Computed values

According to r2SCAN+rVV10, BiFMg₂Se₃ [P1] has a crystal density of 5.63 g/cm³, a signed distance to the hull of all other phases (positive above) of 73 meV atom⁻¹ and an E_coh of 3.71 eV/atom. According to r2SCAN+rVV10, Hf₂KO₁₂V₃ [R3̄c] has a crystal density of 4.12 g/cm³, a signed distance to the hull of all other phases (positive above) of -4 meV atom⁻¹ and an E_coh of 6.51 eV/atom. Experimentally, Bi2Te3 (R-3m) has a density of 7.8587 g/cm³ (slightly Bi-rich) and a cohesive energy of 2.34 eV per atom (heats of formation). According to r2SCAN+rVV10, rhombohedral Bi₂Te₃ has a crystal density of 7.59 g/cm³, a signed distance to the hull of all other phases (positive above) of -64 meV atom⁻¹ and an E_coh of 2.79 eV/atom. According to r2SCAN+U, NiO2 [Pa-3] has a crystal density of 5.53 g/cm³.